DLPNO-CCSD(T)/CBS//B3LYP-D4 plus ωB97M-V/SMD solvation with no outer waters and a literature proton hydration energy predicts that the aqueous equilibrium C3H12N2²⁺ ⇌ C3H11N2⁺ + H⁺ (ligand, in any protonation state: 1,3-diaminopropane) (remark: the same calculation in ωB97M-V/SMD missed its lab check; the method's mean absolute error on like measurements is 3.2 log units) has a pKa (25 °C) of 7.5.
HSE06//r2SCAN+rVV10 gives the removal of one surface atom as SiBr4(g) on Si(100)-p(2×2) + 10.2 Br/nm², adsorbed on the bare buckled-dimer surface (lateral cell area of 1.18 nm²) (remark: not checked against measurements; a rebuilt layer, which a real surface needn't reach; an upper bound) a removal energy at the easiest site found, with any ligands taken from the surface of 0.42 eV.
optB88-vdW//r2SCAN+rVV10 gives the reaction O-H* + Hf(NMe2)4 → O-Hf(NMe2)3* + HNMe2 (Hf(NMe2)4 = tetrakis(dimethylamido)hafnium) at a full inhibitor layer of aniline (bound by aniline + OH* → C6H6N* + H2O; 2.7 per nm²) on amorphous MoO3 with 4.1 OH per nm² (a model of molybdenum's native oxide) (1.46 nm² cell) (remark: not checked against measurements; a structure isn't fully relaxed; from a constrained structure, not a true saddle; its electronic state is in doubt; one patch of a glass that a learned potential made) a ΔETS (vs. separated reactants) of -0.84 eV and a surface reaction barrier starting from the adsorbed state of 1.19 eV.
ωB97M-V//ωB97X-D3(BJ) gives the gas-phase reaction Si(CH3)3(OCH3) + Si(OH)(OSiH3)3 → Si(CH3)3(OSi(OSiH3)3) + CH3OH (second reactant: a molecular model of a lone silanol; surface modeled: silica) (remark: not checked against measurements) an activation enthalpy at 298 K relative to the separated reactants on the singlet surface of 86.0 kJ mol⁻¹.